compound  space group  case  functional  remark  result
surface-bound AlH$_{2}$(hfacac) on Cu(111)  -  hfac: hexafluoroacetylacetonate  detailed balance with unit sticking on rev-vdW-DF2  this method missed its lab check on binding energies; a bond is so stretched that an adsorbate may be little more than its pieces  log10 of the rate constant for desorption in s⁻¹ at 200 °C 3.3; log10 of the rate constant for desorption in s⁻¹ at 300 °C 5.9; log10 of the rate constant for desorption in s⁻¹ at 400 °C 7.6
α-quartz SiO2  P3221  N on O's site next to interstitial F, charge -1, C1 symmetry, atom: the defect's F, with 1 Si as neighbours  r2SCAN  -  Einstein wavenumber ν̃_E in the stiffest direction with the remaining atoms held fixed 531 1/cm; second-highest vibrational wavenumber from the single-atom partial Hessian (all other atoms frozen) 330 1/cm; Einstein wavenumber along the softest principal axis (all other atoms fixed) 251 1/cm